* amorphous oxide of In and Ga in the atomic ratio 2:1, O atom (bonded to 3 In and 1 Ga; 3.07 Å from the defect) at an O vacancy holding one H (charge -1; as H on metal; the missing O was bonded to 2 In and 1 Ga; nearest metals In at 1.6 Å, Ga at 1.8 Å, In at 2.2 Å, In at 3.5 Å and In at 3.5 Å): DFT (r2SCAN) (remark: such values missed their lab check; a learned potential made the glass; it may ionize in a larger cell; metals trap two of the electrons, and in HSE06 such forms are almost never as stable as charge +1) oxygen-17 quadrupolar coupling C_Q 2.04 MHz, ηQ 0.74
* SiO2/Si(001) interface at a compressive biaxial strain of 1.5%, Si vacancy (charge 0; 2.1 Å into the Si from the interface; nearest its centre are Si at 1.3 Å, Si at 2.1 Å and Si at 2.2 Å) in a stack: PBEsol on HSE06 geometries (remark: atoms' shifts narrowly missed their lab check; one small model of the interface) initial-state shift in the 2p binding energy of one silicon atom caused by the defect centered 1.3 Å away 0.83 eV, initial-state shift in the 2p binding energy of one silicon atom caused by the defect centered 2.1 Å away 0.14 eV, initial-state shift in the 2p binding energy of one silicon atom caused by the defect centered 2.2 Å away -0.81 eV, initial-state shift in the 1s binding energy of one oxygen atom caused by the defect centered 2.3 Å away 0.10 eV, initial-state shift in the 2p binding energy of one silicon atom caused by the defect centered 2.4 Å away -0.24 eV, initial-state shift in the 1s binding energy of one oxygen atom caused by the defect centered 2.9 Å away -0.02 eV
* amorphous In-Ga-Zn oxide (In:Ga:Zn = 1:1:2), O atom (bonded to 1 In and 2 Zn; 2.79 Å from the defect) at interstitial H (charge -1; as H on metal; nearest metals Ga at 1.6 Å, In at 2.2 Å, Zn at 2.6 Å, Zn at 2.7 Å and Ga at 3.6 Å): DFT (r2SCAN) (remark: such values missed their lab check; a learned potential made the glass; usually not the lowest form at this charge; includes a lasting rearrangement of the glass) oxygen-17 quadrupolar coupling C_Q 4.62 MHz, ηQ 0.53
* zinc orthostannate (Zn2SnO4) (space group P4122, no. 91), interstitial P: r2SCAN with HSE06 band edges + a hydrogenic model with r2SCAN's band mass (remark: a lower state may be missing; a charge may not be stable; the host's gap may be too narrow) charge-state transition level (0/+) referenced to the VBM 3.24 eV, charge-state transition level (0/+) under the CBM 0.03 eV
* clean CoSi2(111) (Si-Co-Si trilayer at the surface) after uptake of 12.8 S/nm², cell area 1.10 nm²: r2SCAN+rVV10 (remark: a rebuilt layer, which a real surface needn't reach; from a provisional projection) mean S-Co ICOHP (added S bonded to 1 Co and 2 Si, with at least one of those over 0.6 Å above it) -1.62 eV, mean S-Co bond order ICOBI (added S bonded to 1 Co and 2 Si, with at least one of those over 0.6 Å above it) 0.25, mean S-Si ICOHP (added S bonded to 1 Co and 2 Si, with at least one of those over 0.6 Å above it) -5.79 eV, mean S-Si bond order ICOBI (added S bonded to 1 Co and 2 Si, with at least one of those over 0.6 Å above it) 0.78
* adsorbed AlH2I → adsorbed AlH2 + adsorbed I on η2-CuAl(001) with Al/Cu termination, lattice axes labelled so that b < c < a: r2SCAN+rVV10//rev-vdW-DF2 (remark: the same calculation in rev-vdW-DF2 missed its lab check) transition-state energy relative to the adsorbed reactant 0.19 eV, transition-state energy referenced to the vapor-phase reactant -2.27 eV
* wurtzite GaN (space group P63mc), B on Ga's site next to interstitial Ga, in its lowest form at each charge: DD-r2SCAN (remark: not checked against measurements) charge-state transition level (0/+) referenced to the VBM 3.25 eV, dε(+1/0)/dP, referenced to the VBM 10 meV/GPa, pressure coefficient of the depth of the (+1/0) charge transition level below the conduction band edge 28 meV/GPa
* CHOH on ruthenium(0001) with a Me-amd precoverage of 3.1 per nm², 1.59 nm² cell, Me-amd: N,N'-dimethylacetamidinate: r2SCAN+rVV10//rev-vdW-DF2 (remark: the same calculation in rev-vdW-DF2 missed its lab check on clean surfaces; an adsorbed state may be short-lived) formation energy w.r.t. CH4(g) + H2O(g) + H2(g) 1.45 eV
* a-InGaZnO (In:Ga:Zn = 3:1:1), O atom (bonded to 3 In and 1 Zn; 3.72 Å from the defect) at interstitial H (charge +1; as a hydroxyl; nearest metals In at 2.4 Å, Zn at 2.6 Å, In at 2.6 Å, In at 2.9 Å and Ga at 3.0 Å): DFT (r2SCAN) (remark: not checked against measurements; a learned potential made the glass; without the cell's charged background, about 0.2 eV higher per unit of positive charge; with the core hole its sign may differ) initial-state O 1s core-level shift (CLS) from the mean O binding energy in the defect-free film -0.02 eV, O 1s binding energy shift in the initial-state approximation, relative to the same atom without the defect 0.21 eV
* gas-phase dissociative electron attachment e⁻ + YCp2(SiH3) → YCp(SiH3)⁻ + Cp: PBE0-D3(BJ)//ωB97X-D3(BJ) (remark: not checked against measurements) thermochemical reaction threshold ΔE(0 K) 3.81 eV
* O vacancy decorated with 2 H atoms near the amorphous ZrO2/amorphous SiO2 interface, 1.2 Å from interface 1 on the amorphous ZrO2 side: hybrid DFT (HSE06) (remark: one site in one model; not checked against measurements) binding energy (positive if bound) relative to 2 separate atoms of interstitial H 4.6 Å into the amorphous ZrO2, Fermi level at the CBM of amorphous ZrO2 -0.29 eV
* polar orthorhombic (Pca21) HfO2 with Gd on 6.25% of the cation sites and compensating vacancies on 1.56% of the O sites, (111) film with εxx = εyy = +2% in the film plane, one Hf30Gd2O63 SQS supercell, homogeneous reversal via space group Pbcm, O atoms traversing the cation planes: DFT (PBEsol) (remark: the same calculation in r2SCAN+rVV10 missed its lab check; real films switch at far lower fields) intrinsic coercive field for forward switching, from the steepest slope of the energy path 19.7 MV/cm, backward-switching intrinsic Ec, from the steepest gradient of the energy–polarization path 19.0 MV/cm
* ZrO2, polar orthorhombic Pca21 structure, O sublattice 1.56% vacant with no charge compensation, Zr32O63 cell, energetically most favorable orientation of this phase when held to the polar phase's (001) plane at 0% equibiaxial strain: HSE06 on r2SCAN+rVV10 geometries (remark: not checked against measurements) total energy relative to the ferroelectric orthorhombic (Pca2_1) film 0.0 meV per formula unit
* Si diffusion along the coincidence interface of Cu(111) with Si-terminated 3C-SiC(111), 13:9 heterointerface supercell, azimuthal angle 13.9°, misfit strain of -1.4% and -1.4% accommodated in SiC: DFT (r2SCAN) (remark: this method missed its lab check; an idealized interface; may depend on the cell's width) activation energy in the easiest direction minus the bulk value 0.18 eV, ΔQ + E_seg for the direction of lowest activation energy, with ΔQ = Qgb − Q_bulk -0.17 eV
* GeSe2 with an amorphous structure, reaction Ge-Se + HF → Ge-F + H-Se of one molecule with one Ge-Se bond, one typical bond, r = 2.41 Å, θ(Ge–Se–Ge) = 103°, nearest neighbors of attacked Ge: 4 Se, of leaving Se: 2 Ge: rev-vdW-DF2 on r2SCAN+rVV10 geometries (remark: not checked against measurements; a learned potential made the glass; includes a lasting rearrangement of the glass) pre-reactive complex energy relative to the separated reactants (free molecule and empty glass) -0.25 eV
* second transition state in the aqueous oxidation of the Ge-Ge bond of Ge(OH)3-GeH3 (a cluster model of germanium) by H2O2 with HF, 3 further explicit waters, etchant at 1 mol/L, its parts already together, multistep oxidation; at this point: Ge-O forms, O-O breaks and 3 H transfers: ωB97M-V/SMD//B3LYP-D4 Wiberg bond index (WBI) for the Ge-Ge bond to the departing group 0.10, intrinsic atomic orbital partial charge on the central germanium atom 0.97 e, IAO-derived partial atomic charge on the Ge being displaced 0.77 e, Ge-O Wiberg bond order (forming bond) 0.31
* m-hafnia, defect pair of substitutional Ba on the Hf site and interstitial H, total spin moment of 1 μB in the 0 charge state and 0 μB in the -1 charge state, with a metastable structure in the -1 charge state: hybrid DFT (HSE06) (remark: one charge is never the lowest (negative U); such values missed their lab check) relaxation energy in charge state 0, from the equilibrium geometry of charge state -1 1.20 eV, S (q = 0, from the q = -1 geometry) 51, effective mode energy in charge state 0, one-dimensional 0/-1 configuration coordinate 19 meV, relaxation energy in charge state -1, from the equilibrium geometry of charge state 0 1.64 eV, S (q = -1, from the q = 0 geometry) 66, effective mode energy in charge state -1, one-dimensional 0/-1 configuration coordinate 22 meV
* (101)-oriented α-cristobalite SiO2 with 4.9 × 10¹⁴ surface F atoms/cm², C atom (bonded to 3 H and C; C-C 1.53 Å; one of 3 alike) of intact adsorbed Hf(NEtMe)4, adsorption density 0.61 nm⁻²: HSE06 ΔSCF on r2SCAN+rVV10 geometries (remark: not checked against measurements) C 1s core-level shift vs. C bound to 3 H and another C in gas-phase TEMAH 0.52 eV
* transition state for B diffusion into Al-terminated NiAl(100), between the most stable adsorbed and absorbed (≤ 2.15 Å deep) states of B, at 1.5 atoms/nm²: rev-vdW-DF2 (remark: the saddle leads to a state with a displaced host atom) maximum displacement of the host atoms 1.50 Å, host strain energy E_strain 1.72 eV
* Ge(110) surface with each topmost Ge atom bonded to one H atom, etch step (*Ge)(*GeH)2GeH + NH3(g) → (*GeH)2GeH(NH2) + *GeH (NH3 breaking the Ge-Ge back bond), in-plane cell area of 1.36 nm²: r2SCAN+rVV10 length of the newly formed Ge–N bond in the product 1.86 Å, length of the newly formed Ge–H bond in the product 1.53 Å
* rutile titania (space group P42/mnm, no. 136), substitutional Sn on the Ti site: DD-RSH-CAM (remark: a charge may not be stable; a further charge may be stable) maximum stable charge state, q_max 1 e
* zincblende ZnS with 16.7% Cd cation substitution, no applied stress, one SQS realization with cell contents Zn40Cd8S48: DFT (LDA) (remark: not checked against measurements) a 5.371 Å
* zinc-blende gallium(III) phosphide (space group F-43m, no. 216), defect pair of substitutional Cd on the Ga site and interstitial H, charge -1, spin 1/2, about C3v symmetry, nucleus: Ga with 4 P at 2.33 to 2.37 Å, 7.75 Å from the atom with the most spin, mean of 3 alike: r2SCAN on HSE06 geometries (remark: this charge is never the stable one; the isotropic part lacks core polarization; in a test radical the isotropic part was over 25% off the all-electron value) A_iso(⁶⁹Ga) 45.3 MHz, ⁶⁹Ga anisotropic hyperfine parameter b (A∥ = a + 2b) 1.76 MHz
* CdTe (F-43m) with Cu on 3.12% of the Cd sites (4.5×10²⁰ cm⁻³), periodic array of neutral dopants, at the undoped r2SCAN+rVV10 lattice, no spin-orbit coupling: LAK on r2SCAN geometries (remark: the same calculation in HSE06 missed its lab check) optical band gap widening 0.094 eV